Crystal; Space group; Method; Result
MoTe2:Nb (N_Nb = 10^19 cm⁻³, T_growth = 700 °C, anion share = 0.7); -; r2SCAN; "log10 of the holes per cm³ 18.78; acceptor level 0.0649 eV; supersaturation -0.639 eV"
V2PbO6; C2/m; r2SCAN+rVV10; "depth of the self-trapped hole's level 0.99 eV; hole self-trapping energy 0.37 eV"